DFT (PBEsol) predicts that MgGeTeO6 [P312] has a lowest Γ-point phonon frequency excluding acoustic modes (imaginary reported as negative) of 149.0 1/cm, a ⟨ε∞⟩ of 3.743, a n∞ (orientational average) of 1.935 and a signed birefringence (nε − nω) of -0.206.

DFT (PBEsol) gives FeNi6Ge [P4/mmm] a lowest Γ-point phonon frequency excluding acoustic modes (imaginary reported as negative) of 144.3 1/cm.

rVV10 gives C25H20BrNO3 [P1] a lowest Γ-point phonon frequency excluding acoustic modes (imaginary reported as negative) of 16.99 1/cm.

PET-OMat-S (machine-learned potential) gives Dy2S2Te [I4/mmm] a lowest Γ-point phonon frequency excluding acoustic modes (imaginary reported as negative) of -48.49 1/cm.

MACE-MPA-0 (machine-learned potential) gives Ni3Pb4 [C2/m] a lowest Γ-point phonon frequency excluding acoustic modes (imaginary reported as negative) of 58.10 1/cm.

hybrid DFT (HSE06) predicts that Lu2ScO2 [I4/mmm] has a lowest Γ-point phonon frequency excluding acoustic modes (imaginary reported as negative) of 77.78 1/cm.

r2SCAN+D3(BJ) gives CH4N2O [P21212] (at 2 GPa) a lowest Γ-point phonon frequency excluding acoustic modes (imaginary reported as negative) of 87.94 1/cm.

MACE-MPA-0 (machine-learned potential) gives NaSbO2 [C2/c] a lowest Γ-point phonon frequency excluding acoustic modes (imaginary reported as negative) of 24.69 1/cm.

PET-OMat-S (machine-learned potential) predicts that TiReFe4 [F-43m] has a lowest Γ-point phonon frequency excluding acoustic modes (imaginary reported as negative) of 97.91 1/cm.

MACE-MPA-0 (machine-learned potential) gives CdZn4O5 [Immm] a lowest Γ-point phonon frequency excluding acoustic modes (imaginary reported as negative) of -131.6 1/cm.

DFT (PBEsol) predicts that HfZrSi2 [P4/mmm] (+1% uniaxial strain along [100]) has a lowest Γ-point phonon frequency excluding acoustic modes (imaginary reported as negative) of 92.22 1/cm.

PET-OMAD-S (machine-learned potential) predicts that In5AlN3P3 [P3m1] has a lowest Γ-point phonon frequency excluding acoustic modes (imaginary reported as negative) of 32.93 1/cm.

MACE-MPA-0 (machine-learned potential) predicts that Mn2Fe3Al3 [Pmmm] (remark: doubtful: it relaxed to a cell whose proportions differ from the given one's by over 8%) has a lowest Γ-point phonon frequency excluding acoustic modes (imaginary reported as negative) of 111.5 1/cm.

DFT (PBEsol) predicts that La2Pt2In [P4/mbm] has a lowest Γ-point phonon frequency excluding acoustic modes (imaginary reported as negative) of 42.35 1/cm.

SevenNet-l3i5 (machine-learned potential) predicts that HfFeMg4 [F-43m] (remark: not the ground state) has a lowest Γ-point phonon frequency excluding acoustic modes (imaginary reported as negative) of -63.02 1/cm.

PET-OMat-S (machine-learned potential) predicts that SnGeAs2 [I-42d] (remark: doubtful: it relaxed to a cell whose proportions differ from the given one's by over 8%) has a lowest Γ-point phonon frequency excluding acoustic modes (imaginary reported as negative) of 47.53 1/cm.